Computed values

Compound	System	Theory	Result
gaseous SiH3(OCH2CF3)	name: (2,2,2-trifluoroethoxy)silane	ωB97X-D3(BJ)	ZPVE 2.013 eV
gaseous Ni(CO)3(thf)⁺	doublet, cation of: tricarbonyl(tetrahydrofuran)nickel	ωB97X-D3(BJ)	ZPVE 3.873 eV
gaseous ZnCl2(NCMe)⁺	doublet, cation of: (acetonitrile)dichlorozinc	ωB97X-D3(BJ)	ZPVE 1.346 eV
gaseous SnI4⁻	doublet, anion of: tin tetraiodide	ωB97X-D3(BJ)	ZPVE 0.049 eV; lowest harmonic vibrational frequency 11 1/cm; highest harmonic frequency ω_max 186 1/cm
gaseous PMe2(OtBu)	name: (tert-butoxy)dimethylphosphine	ωB97X-D3(BJ)	ZPVE 5.524 eV
gaseous SFBr⁻	doublet, anion of: bromofluorosulfur	ωB97X-D3(BJ)	ZPVE 0.052 eV
gaseous HfCl2(NMe2)2⁻	doublet, anion of: dichlorobis(dimethylamido)hafnium	ωB97X-D3(BJ)	ZPVE 4.454 eV
gaseous CCl2BrI	name: bromodichloroiodomethane	ωB97X-D3(BJ)	ZPVE 0.232 eV; lowest harmonic vibrational frequency 136 1/cm; highest harmonic frequency ω_max 816 1/cm
gaseous PdOCl⁻	triplet, anion of: chlorooxopalladium	ωB97X-D3(BJ)	ZPVE 0.079 eV
gaseous OsF6⁻	quartet, anion of: osmium hexafluoride	ωB97X-D3(BJ)	ZPVE 0.368 eV; lowest harmonic vibrational frequency 202 1/cm; highest harmonic frequency ω_max 688 1/cm
gaseous HfEtCl	name: chloro(ethyl)hafnium	ωB97X-D3(BJ)	ZPVE 1.748 eV
gaseous Ir(iPr-amd)(CO)⁺	doublet, cation of: carbonyl(N,N'-diisopropylacetamidinato)iridium	ωB97X-D3(BJ)	ZPVE 6.949 eV